Simulation summary

MgAs2 in I4122; r2SCAN; mean atomic volume: 24.1 Å3/atom